Calculated properties

Within r2SCAN on HSE06 geometries, Li at the Al position complexed with a H interstitial in wurtzite aluminum nitride (charge 0, spin 1/2, about Cs symmetry, nucleus: N with 4 Al at 1.88 to 1.90 Å, 2.9 Å from the atom with the most spin, mean of 2 alike) is found to have an e²Qq/h (¹⁴N) of 0.20 MHz and a N↑ − N↓ in the atom's Voronoi cell of 0.049 electrons.